r2SCAN + spin-orbit coupling gives Co10B3Sb (Fm-3m, #225) a total spin magnetisation (μ₀M_spin) of 0.86 T.
r2SCAN+U predicts that åkermanite-type Ba2CoGe2O7 has a germanium 4p occupation number per atom of 1.0, a normalized first moment of the occupied Ge 4p projected density of states about the VBM of -4.66 eV, an oxygen 2p occupation number per atom of 5.2 and a normalized first moment of the occupied O 2p projected density of states about the VBM of -3.03 eV.
r2SCAN+rVV10 shifted to the HSE06 gap predicts that C16H20Gd2O20S2 (P-1, #2) has a n∞ of 1.71, an electronic part of the relative permittivity (εel) of 2.93, a RI at 589 nm of 1.74, a long-wavelength birefringence of 0.174, a birefringence Δn at 589 nm of 0.197 and a Vd of 32.
r2SCAN meta-GGA gives Ba2Pt4In3Bi (P-4m2) a mean Bader charge on barium atoms of 1.34 e, a mean Bader charge on platinum atoms of -1.15 e, a mean Bader charge on indium atoms of 0.55 e and a mean Bader charge on bismuth atoms of 0.26 e.
r2SCAN+U shifted to the HSE06 gap predicts that Ba5Co5O13F (Cc, #9) has a refractive index at 589 nm for light polarized at 7° to a of 2.41, a refractive index along the b axis at 589 nm of 2.44 and a 589 nm index of refraction with vibration direction nearly normal to (001) of 2.58.
r2SCAN meta-GGA predicts that Pd2Pt3Sn2 (C2/m, #12) has a L* of 81, a color coordinate a* of -1, a CIELAB b* of 4 and a chroma in the CIE L*a*b* colour space of 4.
r2SCAN meta-GGA gives CaRh4Si3 (P4/mmm, #123) an unscreened Drude ħω_p of 4.75 eV, a smallest principal value of unscreened ħω_p of 4.69 eV, a ħω of the lowest plasmon of 18.96 eV, a LSPR quality factor −ε′/ε″ (λ = 633 nm) of 0.04, a solar energy absorption of an opaque layer of 42 % and a T_lum (film thickness 10 nm) of 25 %.
r2SCAN+rVV10 predicts that Fr4TlSbCl12 (P4/mmm, #123) has a heat of formation of -1.65 eV atom⁻¹.